Simulation summary

Zn3AlSb3 (space group P2/m) by r²SCAN+rVV10 -> mass per unit volume 5.45 g/cm^3, decomposition energy (negative if stable) 86 meV/atom, cohesion energy 2.47 eV/atom, DOS(EF) 0.10 per eV per atom
Hf3Si5 (space group Cmcm) by r2SCAN -> mass per unit volume 8.58 g/cm^3, decomposition energy (negative if stable) 10 meV/atom, cohesion energy 5.94 eV/atom, DOS(EF) 0.19 per eV per atom
CdI2-type SiS2 (space group P-3m1) by vdW-DF-cx -> mass per unit volume 2.83 g/cm^3, decomposition energy (negative if stable) 23 meV/atom [lab value: SiS2 (Ibam): density = 2020 kg/m³ (298 K)]
SiP2O7 (space group C2/c) by r2SCAN -> mass per unit volume 3.21 g/cm^3, decomposition energy (negative if stable) 38 meV/atom, cohesion energy 5.60 eV/atom [lab value: SiP2O7 (AIII, monoclinic, P21/c): density = 3.046 g/cm³ (single crystal, X-ray density, X-ray diffraction)]
PtInS4 (space group P-1) by r²SCAN+rVV10 -> mass per unit volume 5.56 g/cm^3, decomposition energy (negative if stable) 62 meV/atom, cohesion energy 3.99 eV/atom
rubidium niobate (space group P63mc) by r2SCAN -> mass per unit volume 4.97 g/cm^3, cohesion energy 5.79 eV/atom
InCrF6 (space group R-3) by r2SCAN -> mass per unit volume 4.48 g/cm^3, decomposition energy (negative if stable) -1 meV/atom, cohesion energy 4.33 eV/atom
TiO(SO3) (space group I-4) by r²SCAN+U+rVV10 -> mass per unit volume 3.07 g/cm^3, decomposition energy (negative if stable) 109 meV/atom
PbMnZrO5 (space group R3) by r²SCAN+U+rVV10 -> mass per unit volume 7.37 g/cm^3, decomposition energy (negative if stable) 61 meV/atom
CoNi2P (space group P63cm) by r²SCAN+rVV10 -> mass per unit volume 8.16 g/cm^3, decomposition energy (negative if stable) 83 meV/atom, cohesion energy 4.93 eV/atom, DOS(EF) 0.55 per eV per atom
AuInMoS4 (space group P2) by r²SCAN+rVV10 -> mass per unit volume 5.99 g/cm^3, decomposition energy (negative if stable) 59 meV/atom, cohesion energy 4.20 eV/atom
TaW2N5 (space group Pca21) by r2SCAN -> mass per unit volume 11.48 g/cm^3, decomposition energy (negative if stable) 73 meV/atom, cohesion energy 6.68 eV/atom
Fe5Sn (space group Cmmm) by r2SCAN -> mass per unit volume 8.36 g/cm^3, decomposition energy (negative if stable) 54 meV/atom, cohesion energy 4.38 eV/atom, DOS(EF) 0.68 per eV per atom
normal spinel magnesium aluminium oxide by r2SCAN -> mass per unit volume 3.58 g/cm^3, decomposition energy (negative if stable) -41 meV/atom, cohesion energy 6.15 eV/atom [lab value: density = 3.583 g/cm³ (spinel), cohesive energy = 6.101 eV per atom]
Pd2HfO5 (space group P21) by r2SCAN -> mass per unit volume 8.28 g/cm^3, decomposition energy (negative if stable) 110 meV/atom, cohesion energy 5.23 eV/atom
BaBe2P2 (space group I4/mmm) by r2SCAN -> mass per unit volume 3.99 g/cm^3, decomposition energy (negative if stable) -163 meV/atom, cohesion energy 4.14 eV/atom
Mg2Cr2S5 (space group P-6m2) by r²SCAN+rVV10 -> mass per unit volume 3.12 g/cm^3, decomposition energy (negative if stable) 191 meV/atom, cohesion energy 4.11 eV/atom
LaS2 (space group P4/nmm), no spin by r²SCAN+rVV10 -> mass per unit volume 5.00 g/cm^3, cohesion energy 5.54 eV/atom, DOS(EF) 0.162 per eV per atom [lab value: LaS2 (phase not stated): cohesive energy = 377.81 kcal/mol; LaS2 (tetragonal): density = 4.9 g/cm³]
Cu2Mo2O5 (space group Pmma) by r2SCAN -> mass per unit volume 5.77 g/cm^3, decomposition energy (negative if stable) 71 meV/atom, cohesion energy 5.27 eV/atom, DOS(EF) 0.21 per eV per atom
AuCr2SbO4 (space group P1) by r²SCAN+U+rVV10 -> mass per unit volume 7.36 g/cm^3, decomposition energy (negative if stable) 235 meV/atom
Heusler Co2FeSn (space group Fm-3m) by r2SCAN -> mass per unit volume 9.17 g/cm^3, decomposition energy (negative if stable) 59 meV/atom, cohesion energy 4.40 eV/atom, DOS(EF) 0.14 per eV per atom
CsPbBi (space group Pnma) by r2SCAN -> mass per unit volume 5.97 g/cm^3, decomposition energy (negative if stable) 50 meV/atom, cohesion energy 2.30 eV/atom
MgBe8C3N2 (space group P-3m1) by r²SCAN+rVV10 -> mass per unit volume 2.71 g/cm^3, decomposition energy (negative if stable) 11 meV/atom, cohesion energy 5.32 eV/atom
Ba2ZnZrS5 (space group Cmcm) by r2SCAN -> mass per unit volume 4.33 g/cm^3, decomposition energy (negative if stable) 87 meV/atom, cohesion energy 4.76 eV/atom